{"compound": "a-InGaZnO4", "system": "reaction Ga-O + CH3OH → Ga-OCH3 + H-O of one molecule with one Ga-O bond, attack on the Ga of one GaO4 unit, at a 1.84 Å bond selected for a low-lying product, leaving O shared by 2 Ga and 1 Zn at 111° and 123° to that bond", "method": "r2SCAN+rVV10", "remark": "a learned potential made the glass; other bonds change too; rough, as the saddle's unstable mode wasn't resolved", "ZPE(TS) − ZPE(free gas) − ZPE(empty glass) [eV]": 0.07}
{"compound": "O vacancy in the vicinity of the a-SiO2/a-ZrO2 interface", "system": "5.6 Å from interface 2 in a-SiO2, coordinated by 2 Si, EF at the a-ZrO2 VBM, chemical potential referenced to O2 molecules", "method": "HSE", "remark": "one site in one model; not checked against measurements", "formation energy for a defect charge of 0 [eV]": 4.83}
{"compound": "gaseous In(allyl)", "system": "name: (allyl)indium", "method": "G0W0@ωB97X-D3(BJ)//ωB97X-D3(BJ)", "remark": "not checked against measurements; a structure keeps a stray imaginary mode", "EB of occupied level 2 (numbered from the HOMO, degenerate levels grouped) [eV]": 8.8, "EB of occupied level 3 (numbered from the HOMO, degenerate levels grouped) [eV]": 12.5, "EB of occupied level 4 (numbered from the HOMO, degenerate levels grouped) [eV]": 12.7, "EB of occupied level 5 (numbered from the HOMO, degenerate levels grouped) [eV]": 13.1, "EB of occupied level 6 (numbered from the HOMO, degenerate levels grouped) [eV]": 14.5, "EB of occupied level 7 (numbered from the HOMO, degenerate levels grouped) [eV]": 15.9}
{"compound": "V_O + NH complex near the a-SiO2/a-InGaZnO4 interface", "system": "at a depth of 0.3 Å in amorphous SiO2 from interface 1", "method": "HISS", "remark": "one site in one model; the passivant doesn't stay bonded at the defect; includes a wider rearrangement of the stack; an unsure charge correction; the same calculation in HSE06 missed its lab check", "Fermi level above the amorphous InGaZnO4 VBM at which charge states +6 and +3 have equal formation energy [eV]": 1.47}
{"compound": "As-doped ZnO (P63mc, 1.39% of Zn sites substituted, 5.9×10²⁰ cm⁻³)", "system": "supercell with periodic neutral dopants, lattice constants from r2SCAN for the undoped host, m site, no spin-orbit", "method": "LAK on r2SCAN geometries", "remark": "not checked against measurements; another form is close in energy, and other methods may prefer it", "EF relative to the CB edge (undoped host, rigid bands, equal number of added electrons) [eV]": 0.835, "g(EF) of the undoped host in the rigid-band model at equal electron concentration [per eV per cm³]": 1.4e+21}
{"compound": "reaction Ru(EtCp)(dmpd)* + O* → Ru(EtCp)* + CH3C(CH2)CHC(CH3)CH2O* on Ru(10-11)", "system": "dmpd: 2,4-dimethylpentadienyl", "method": "harmonic transition-state theory on RPBE//rev-vdW-DF2", "remark": "only an estimate, as no saddle converged", "lg(kf/s⁻¹) at 200 °C, site-normalised, unit coverages": 8.3, "lg(kf/s⁻¹) at 300 °C, site-normalised, unit coverages": 9.1, "lg(kf/s⁻¹) at 400 °C, site-normalised, unit coverages": 9.7, "300 °C reverse rate constant per site at unit coverages, log10(k/s⁻¹)": -7.0}
{"compound": "HfZrO4 (HZO)", "space_group": "Pc", "system": "Mg replacing Hf paired with a vacant O site (Mg_Hf–Va_O), polar orthorhombic phase, Hf and Zr in alternate (001) planes, charge -1, spin 1/2, on the O site with 2 Hf and 1 Zr at a mean 2.11 Å, about C1 symmetry, nucleus: Zr with 7 O at 2.04 to 2.28 Å, 3.54 Å from the atom with the most spin", "method": "DD-PBE0 on HSE06 geometries", "CQ(⁹¹Zr) [MHz]": 22.7, "net unpaired spin inside the atomic Voronoi polyhedron [electrons]": 0.008}
{"compound": "beryllium in place of an hafnium atom in amorphous Hf41Si11N48", "system": "arithmetic mean over sites", "method": "PBEsol on r2SCAN geometries", "remark": "not checked against measurements; a learned potential made the glass", "E_sub (vs. bulk Be and bulk Hf) [eV]": 2.23}